Computed values

crystal & symmetry & system & method & calculated largest energy gap near the Fermi level [eV] & calculated electronic gap between occupied and empty levels [eV] \\
\hline
ordered Sc1.5Al1.5NO3 & C2/m, #12 & - & HSE06 & 4.310 & 4.310 \\
AsS2 & P2_1, #4 & tellurium dopant on a sulfur site (site 6 of 8), doped with 2.08% tellurium & HSE06+D3(BJ) & 1.818 & 1.818 \\
lanthanum copper cadmium arsenide (LaCuCdAs2) & P3m1, #156 & magnesium dopant on a copper site, sublattice concentration 1/6 & r2SCAN & 0.312 & 0.000 \\
ordered Ga0.75Al0.25Se & P6_3mc, #186 & neutral vacancy on the aluminum sublattice, 48 atoms per supercell & HSE06+D3(BJ) & 1.427 & 0.000 \\